First-principles data

HfS$_5$Y$_2$ (space group #62)
functional: r²SCAN+rVV10
bulk modulus B$_0$: 95 GPa

Lu3Mg2GaGe2O12 (space group I41/a)
functional: r²SCAN
bulk modulus B$_0$: 158 GPa

C$_3$HfSc$_3$ (space group #214)
functional: r²SCAN+rVV10
bulk modulus B$_0$: 131 GPa

Ga$_{10}$Ni$_3$Pd$_2$ (space group #166)
functional: r²SCAN
bulk modulus B$_0$: 117 GPa

Nb$_2$S$_3$ (space group #162)
functional: r²SCAN
bulk modulus B$_0$: 58 GPa

G-phase Hf$_6$Pd$_{16}$Si$_7$
functional: r²SCAN
bulk modulus B$_0$: 195 GPa

PbICl (lead chloride iodide) (space group #62)
functional: r²SCAN+rVV10
bulk modulus B$_0$: 26 GPa

Ir$_2$ZnZr (space group #123)
functional: r²SCAN
bulk modulus B$_0$: 219 GPa

AlBr$_6$In (space group #146)
functional: r²SCAN+rVV10
bulk modulus B$_0$: 18 GPa

BHf$_2$KTe$_2$ (space group #164)
functional: r²SCAN
bulk modulus B$_0$: 66 GPa

CsO$_{32}$RbSb$_2$Te$_6$Zn$_8$ (space group #2)
functional: r²SCAN
bulk modulus B$_0$: 109 GPa

F$_{32}$Ge$_7$Hf$_3$TcTi (space group #1)
functional: r²SCAN+rVV10
bulk modulus B$_0$: 24 GPa

Bi$_2$Ca$_3$Ho$_3$Mn (space group #189)
functional: r²SCAN
bulk modulus B$_0$: 42 GPa

S$_2$SeY$_2$ (space group #71)
functional: r²SCAN+rVV10
bulk modulus B$_0$: 56 GPa

AlCaNaO$_6$Te (space group #149)
functional: r²SCAN+rVV10
bulk modulus B$_0$: 135 GPa

Cr$_8$O$_{24}$Y$_7$ (space group #8)
functional: r²SCAN
bulk modulus B$_0$: 200 GPa